ZrNi2Zn (space group Fm-3m) by r2SCAN meta-GGA -> wavelength at the reflectance minimum 740 nm, R_min at the reflectivity dip 36 %
CaYZn2 (space group P4/mmm) by r2SCAN meta-GGA -> wavelength at the reflectance minimum 650 nm, R_min at the reflectivity dip 45 %
Ba3Pd2Sb4 (space group C2/m) by r2SCAN+rVV10 -> wavelength at the reflectance minimum 520 nm, R_min at the reflectivity dip 39 %
CaPdAs (space group Pnma) by r2SCAN meta-GGA -> wavelength at the reflectance minimum 630 nm, R_min at the reflectivity dip 18 %
Y2PI2 (space group P-3m1) by r2SCAN+rVV10 -> wavelength at the reflectance minimum 740 nm, R_min at the reflectivity dip 11 %
Sc4ZrGa5 (space group P4/mmm) by r2SCAN meta-GGA -> wavelength at the reflectance minimum 700 nm, R_min at the reflectivity dip 47 %
Ti5CuSb3 (space group P63/mcm) by r2SCAN meta-GGA -> wavelength at the reflectance minimum 410 nm, R_min at the reflectivity dip 38 %
MgGeP (space group R-3m) by r2SCAN meta-GGA -> wavelength at the reflectance minimum 630 nm, R_min at the reflectivity dip 25 %
Ca3SnN (space group Pm-3m) by r2SCAN meta-GGA -> wavelength at the reflectance minimum 640 nm, R_min at the reflectivity dip 8 %
La4BiSb2As (space group P2/m) by r2SCAN+rVV10 -> wavelength at the reflectance minimum 600 nm, R_min at the reflectivity dip 34 %
CoPtSi4 (space group P4/mmm) by r2SCAN meta-GGA -> wavelength at the reflectance minimum 560 nm, R_min at the reflectivity dip 32 %
Y2Pd3Ag2 (space group C2/m) by r2SCAN meta-GGA -> wavelength at the reflectance minimum 440 nm, R_min at the reflectivity dip 39 %